| formula | system | method | remark | E_ads of the molecule (negative = bound) [eV] |
|---|---|---|---|---|
| amorphous HfO2 bearing 6.7 fluorine atoms per square nanometer | tricarbonyl(trimethylenemethane)ruthenium adsorbed on a full inhibitor layer of butanethiol (bound by BuSH + F* → C4H9S* + HF; 4.2 per nm²), 1.19 nm² of surface per supercell | HSE06-D3(BJ)//r²SCAN+rVV10 | not checked against measurements; one patch of a glass that a learned potential made; the slab has a lower form | -0.69 |
| O-terminated TiN(111) with 1 ML O on the sites of the next N layer and H on 1/3 of the O atoms | tricarbonyl(trimethylenemethane)ruthenium adsorbed on a full inhibitor layer of 3-hexyne (bound by hexyne + H* → C6H11*; 3.1 per nm²), 1.62 nm² of surface per supercell | r²SCAN+rVV10 | not checked against measurements | -0.44 |
| bare Cu(111) surface | (1-ethyl-1,4-cyclohexadiene)(ethylbenzene)ruthenium adsorbed on a full inhibitor layer of acetic acid (bound by AcOH → C2H3O2* + ½ H2; 6.7 per nm²), 1.48 nm² of surface per supercell | r²SCAN+rVV10 | not checked against measurements | -0.61 |
| amorphous SiO2 with 4.1 F per nm² | MoOCl4 adsorbed, 1.45 nm² cell | optB88-vdW//r²SCAN+rVV10 | not checked against measurements; one patch of a glass that a learned potential made; the slab has a lower form | -0.86 |
| bare Ru(0001) | dicobalt hexacarbonyl tert-butylacetylene adsorbed on a full inhibitor layer of butanethiol (bound by BuSH → C4H9S* + ½ H2; 5.7 per nm²), less one molecule per cell,, 1.57 nm² cell | r²SCAN+rVV10 | not checked against measurements | -0.78 |
| bare W(110) surface | H2O adsorbed on a full inhibitor layer of methanethiol (bound by MeSH → CH3S* + ½ H2; 8.1 per nm²), 1.48 nm² of surface per supercell | optB88-vdW//r²SCAN+rVV10 | r2SCAN+rVV10 missed its lab check on layers' densities and losses | -0.28 |